Simulation summary

r2SCAN + spin-orbit coupling predicts that holes in Sr2MgGe2O7 (space group P-421m, tetragonal) (remark: The holes are so heavy that they may hop rather than move in bands, which the calculation assumes) has a Seebeck coefficient at 900 K (doping 1e+18 per cm³) of 898 μV/K, a Seebeck coefficient at 900 K (doping 1e+19 per cm³) of 700 μV/K, a Seebeck coefficient at 900 K (doping 1e+20 per cm³) of 502 μV/K and a Seebeck coefficient at 900 K (doping 1e+21 per cm³) of 302 μV/K.